Calculated properties

Compound, Case, Functional, Remark, Result
"fluorinated α-Al2O3(0001) surface bearing 15.3 bridging F/nm², after 1.5 O/nm² were each substituted by 2 F", 1.37 nm^2 surface supercell, r2SCAN+rVV10, "a rebuilt layer, which a real surface needn't reach; from a provisional projection", mean ICOHP of the intact back bonds to F before the modification (lifted surface Al bonded to 2 F of the added atoms) -4.84 eV; mean ICOHP of the intact back bonds to F after the modification (lifted surface Al bonded to 2 F of the added atoms) -4.33 eV
"fluorinated (111) face of MgO with 13.1 bridging fluorine atoms per square nanometer, after exchange of 3.3 oxygen atoms per square nanometer for 2 F each", 0.92 nm^2 surface supercell, r2SCAN+rVV10, "a rebuilt layer, which a real surface needn't reach; from a provisional projection", mean ICOHP of the intact back bonds to F before the modification (lifted surface Mg bonded to 2 F of the added atoms) -1.32 eV; mean ICOHP of the intact back bonds to F after the modification (lifted surface Mg bonded to 2 F of the added atoms) -1.16 eV